{"formula": "β-Si3N4(0001) with 6.0 NH2 and 6.0 NH per nm²", "case": "band of the Si-N stretch of NH2 bonded to Hf and Si (mixed with the motion of the slab's own bonds; one mode per cell) at the reacting site after the step N-H* + Hf(NMe2)4 → N-Hf(NMe2)3* + HNMe2, 1.5 nm² cell", "xc": "r²SCAN+rVV10", "remark": "not checked against measurements; the product may have lower forms", "absolute IR intensity A per cell (E-field perpendicular to the surface) [km/mol]": 59}
{"formula": "hydroxylated alpha-Al2O3 (0001) carrying 15.3 × 10¹⁴ bridging OH/cm²", "case": "band of the skeletal bend at CH bonded to two C and Hf (mixed with the skeletal bend at Hf bonded to six C and four O; bend of CH bonded to two C and Hf; the higher in wavenumber of 2 such; one mode per cell) at the reacting site after the step O-H* + Hf(MeCp)2Me(OMe) → O-Hf(MeCp)2(OMe)* + CH4, slab model with a cell area of 1.4 nm²", "xc": "rev-vdW-DF2", "remark": "not checked against measurements; the product may have lower forms", "absolute IR intensity A per cell (E-field perpendicular to the surface) [km/mol]": 0.4}
{"formula": "amorphous SiO2 with a surface OH density of 4.1 nm⁻²", "case": "band of the bend of SiH bonded to two Cl and O (mixed with the skeletal bend at SiH bonded to two Cl and O; the higher in wavenumber of 2 such; one mode per cell) at the reacting site before the step O-SiHCl2* + H2O → O-SiHCl(OH)* + HCl (earlier: SiHCl3 binds at O-H and loses Cl as HCl), slab model with a cell area of 1.5 nm²", "xc": "r²SCAN+rVV10", "remark": "not checked against measurements; one small patch, and a learned potential made the glass", "absolute IR intensity A per cell (E-field perpendicular to the surface) [km/mol]": 6.3}
{"formula": "otherwise H-terminated Si(110)", "case": "band of the Ge-Si stretch of SiH2 bonded to Cl and Ge (mixed with the motion of the slab's own bonds; one mode per cell) at the reacting site before the step SiH2Cl* → SiH* + HCl(g) (at two bonded surface atoms (Ge-SiH2Cl and Ge-H)), slab model with a cell area of 1.3 nm²", "xc": "DFT (PBEsol)", "remark": "not checked against measurements; less sure, as it couples to atoms that were held", "absolute IR intensity A per cell (E-field perpendicular to the surface) [km/mol]": 0.1}